r2SCAN+SOC gives rhombohedral Au2AsSe (R-3m) (with the lattice vectors of Au2SbSe) a density of states N(E) averaged over approximately EF ± 0.2 eV of 0.478 states/eV per atom and an average band velocity magnitude at EF of 7.435 10⁵ m/s.

PBEsol+D3(BJ) gives tetragonal ordered Cd0.5Mg0.5S0.5Te0.5 (I-4m2) (at p = 6 GPa) a density of states N(E) averaged over approximately EF ± 0.2 eV of 0.106 states/eV per atom.

AM05 predicts that Ru2CoAgAl6 (Amm2) (at 10 GPa) has a density of states N(E) averaged over approximately EF ± 0.2 eV of 0.355 states/eV per atom.

DFT (r2SCAN) gives monoclinic NiMn2S4 (C2/m) (remark: not the ground state; doubtful) a density of states N(E) averaged over approximately EF ± 0.2 eV of 0.528 states/eV per atom, a spin polarization P close to the Fermi level of -20.73 % and a max. atomic spin moment ms of 2.439 μB.